At the r2SCAN+D3(BJ) level, a two-dimensional structure of Ga1 In1 S2 (two layers, turned 180°, S over S) (remark: doubtful) shows an electron affinity (EA) of 4.13 eV. According to r2SCAN+rVV10, hexagonal Mo1 S4 W1 (space group No. 187) has an E<sub>form</sub> of -1.02 eV/atom. At the PBE level, TiSiGe2 (space group P-4m2) (3 + 3 superlattice) shows a volume per atom of 23.5 Å3/atom. According to LDA, trigonal S2 Sn1 Te2 Zr1 (space group No. 156) has a calculated band gap E<sub>g</sub> of 0.00 eV. According to LDA, a sheet of SbNbC2 (two layers, turned 180°, Sb over C) (remark: doubtful) has an ionization potential (IP) of 5.99 eV. At the PBE+D3(BJ) level, a two-dimensional structure of Ga2 Se1 Te1 (two layers, parallel, Te over Se) shows a calculated band gap E<sub>g</sub> of 0.92 eV. According to PBEsol, Al4P3As (space group Amm2) has a calculated band gap E<sub>g</sub> of 1.22 eV. According to r2SCAN, trigonal Se4 Sn1 Zr1 (space group No. 156) has a m<sub>e</sub>* of 0.47 m₀. According to PBE0@PBE, orthorhombic O1 Se1 Tl1 Y1 (space group No. 25) has a calculated band gap E<sub>g</sub> of 1.93 eV. At the HSE06 level, a two-dimensional structure of In2 Se1 Te1 (two layers, parallel, Se over a hollow) (remark: doubtful) shows an ionization potential (IP) of 5.42 eV. According to MACE-MPA-0 (machine-learned potential), tetragonal Ag1 Cu1 In1 Ni1 (space group No. 123) (1 + 1 superlattice) has a C<sub>44</sub> of 69.83 GPa, a Poisson's ratio (Voigt–Reuss–Hill average) of 0.376, a longitudinal wave velocity of the polycrystalline aggregate of 3.927 km s⁻¹, a transverse wave speed c<sub>T</sub> in a polycrystalline solid of 1.748 km s⁻¹ and a Debye characteristic temperature from elastic data of 236.5 K. At the PW91 level, HfCrCN (space group P3m1) (remark: not the ground state) shows a mean density of states in a window of roughly ±0.4 eV centred on E<sub>F</sub> of 0.658 states/eV per atom, a degree of spin polarisation around E<sub>F</sub> of 47.84 % and a maximum spin magnetic moment on a single atom of 1.660 μB. At the PET-MAD-S 1.6+D3(BJ) (machine-learned potential) level, trigonal S1 Se1 Zr1 (space group No. 156) shows a volume per atom of 24.1 Å3/atom. According to r2SCAN+D3(BJ), a sheet of GeSe2 (two layers, parallel, Se over Se) has an ionization potential (IP) of 5.87 eV. According to PBE+D3(BJ), a two-dimensional structure of Se1 Sn1 Te1 has a cell parameter a of 3.937 Å, a mean nearest-neighbor separation of 2.818 Å and an out-of-plane distance between the outermost atoms of 3.421 Å. At the GW (G0W0 from PBE) level, monoclinic Al1 As4 Ga2 In1 (space group No. 6) shows a calculated band gap E<sub>g</sub> of 0.96 eV.